We ran MACE-MPA-0 (machine-learned potential) on TaWMo₄CoIr (Pmm2) and found that its lowest optical-branch frequency at the BZ center (negative for an imaginary mode) is 62.25 cm⁻¹.
We ran MVS on Mg2Ti2Ir2InAl (P-4m2) (+1% biaxial strain in the (001) plane) and found that its strong optical absorption onset E_onset at 10 μm⁻¹ is 1.617 eV, its reflectance at 589 nm is 58.06 %, its n at 589 nm is 5.848, its k (589 nm) is 2.980, its n at 193 nm is 1.518 and its k (193 nm) is 2.245.
When WRu8 (I4/mmm) is calculated with PET-OMat-S (machine-learned potential) (remark: without LO-TO splitting), the highest phonon wavenumber at q = 0 (without LO–TO splitting) is 220 cm⁻¹.
We ran DFT-PBEsol on CsGeF₃ (R3c) and found that its Debye temperature from elastic wave velocities is 128.5 K.
When Cd2ZnSSe2 (Cmc21) (-1.2% uniaxial strain along [100]) is calculated with Stillinger-Weber (force field), the cell volume per atom is 24.8 A^3/atom.
We ran DFT-PBEsol on Au₂Al₂GeO₆ (C2/m) (on the lattice of Ag2Al2GeO6) and found that its N(E) within ~0.4 eV of EF is 0.177 states/eV per atom.
When Cu2Al5 (I4/mmm) (-1.5% biaxial strain in the (100) plane) is calculated with EAM (force field), the strain-induced change in total energy is 4.460 meV atom⁻¹ and the average in-plane normal stress (+ tensile, − compressive) is -3.289 GPa.
We ran DFT-r2SCAN on Sr₂V₂O₇ (Cmcm) (on the lattice of Sr2Ta2O7) and found that its mean nearest-neighbor separation is 1.958 Å and its mean distance d_avg of the 6 nearest atoms from the V site is 1.954 Å.
We ran DFT-PBEsol on RbK2Cu3Sb2 (R-3m) (remark: without LO-TO splitting) and found that its highest phonon wavenumber at q = 0 (without LO–TO splitting) is 253 cm⁻¹.
When Sc₃Ag₂In (P4/mmm) is calculated with r²SCAN-L, the cell volume per atom is 20.8 A^3/atom.
We ran DFT-PBEsol on Ti₄MoCu₃ (P4/mmm) (-1.6% uniaxial strain along [100]) and found that its N(E) within ~0.2 eV of EF is 1.016 states/eV per atom, its electron spin polarization in an energy window around EF is -1.24 %, its largest on-site spin moment is 0.556 μ_B, its strain-induced change in total energy is 1.253 meV atom⁻¹ and its axial stress under uniaxial loading (tensile positive) is -1.534 GPa.
When Na₃ScCl₆ (R-3) is calculated with DFT-HSE06, the calculated lowest direct band-gap energy E_dir is 5.832 eV.